First-principles data

ordered In0.25Ga0.25Al0.5N (space group I-42m, No. 121), neutral vacant indium site (Va_In), 40-atom cell; DFT (LDA); net μ_spin per cell: 3 Bohr magnetons; maximum site-projected spin moment: 0.668 Bohr magnetons
Ta-Ni compound TaNi3 (space group P63/mmc, No. 194); optB86b-vdW (remark: doubtful: it includes the strain energy of another functional's geometry); ΔHf: -0.36 eV/atom
BeMgSi2As4 (space group I-4, No. 82), gallium substituting for silicon (Ga_Si) (site 2 of 2), 1 in 10; rMS-RPBEl (remark: doubtful: it includes the strain energy of another functional's geometry); substitution energy: 0.25 eV
triclinic copper(II) tungstate, rhenium substituting for copper (Re_Cu), 1 in 4; DFT-PBEsol (remark: not the ground state; doubtful: two programs disagree under PBEsol); maximum site-projected spin moment: 1.195 Bohr magnetons
barium yttrium sulfide (Ba2YS3) (space group C2/m, No. 12); DFT (r2SCAN); density of electronic states g(E) within roughly 0.4 eV on either side of the Fermi level: 0.315 states/eV per atom
Ag6AsPO8 (space group R3, No. 146); hybrid DFT (HSE06) (remark: doubtful); volume per atom: 14.4 Å³ per atom
zirconium nitride (Zr4N5) (space group C2/m, No. 12), (001) facet, 13.6 Å film; r2SCAN+rVV10; work function: 3.41 eV
Mg-Mn-Pd compound MgMnPd6 (space group I4mm, No. 107); PET-OMat-S (machine-learned potential); ΔHf: -0.36 eV/atom
vanadium gallium carbide (V5Ga2C3) (space group R-3m, No. 166); DFT-PBEsol; density of electronic states g(E) within roughly 0.4 eV on either side of the Fermi level: 0.542 states/eV per atom
Cu2CrSe4 (space group I-42m), sheet, 2 layers; HLE17; ionization potential (IP): 6.53 eV
Ag-Zn-Ga compound AgZnGa (space group I4mm, No. 107), aluminum substituting for zinc (Al_Zn), 1 in 9; HISS; density of electronic states g(E) within roughly 0.4 eV on either side of the Fermi level: 0.202 states/eV per atom
SnPd7Te8 (space group Cm), far pair; MS-PBEl; density of electronic states g(E) within roughly 0.4 eV on either side of the Fermi level: 0.536 states/eV per atom